Calculated properties

- Pt7V (No. 139), (100)-oriented surface, thickness t = 7.8 Å: LDA density of states N(E) averaged over approximately EF ± 0.2 eV 1.130 states/eV per atom, spin polarization P close to the Fermi level 15.04 %, highest spin magnetic moment among all atomic sites 0.977 Bohr magnetons
- PtSe6TiV (No. 8): HSE06+D3(BJ) (remark: doubtful: the run may have ended in a false, metastable or unconverged electronic or spin state) density of states N(E) averaged over approximately EF ± 0.2 eV 0.187 states/eV per atom, spin polarization P close to the Fermi level 39.04 %, highest spin magnetic moment among all atomic sites 1.646 Bohr magnetons
- ScTiCo2 (P4/mmm), (110) surface, 4.2 Å film: LDA density of states N(E) averaged over approximately EF ± 0.2 eV 1.069 states/eV per atom, highest spin magnetic moment among all atomic sites 0.000 Bohr magnetons
- RuCo4Ni (Amm2): LDA density of states N(E) averaged over approximately EF ± 0.2 eV 1.284 states/eV per atom, spin polarization P close to the Fermi level -6.15 %, highest spin magnetic moment among all atomic sites 1.589 Bohr magnetons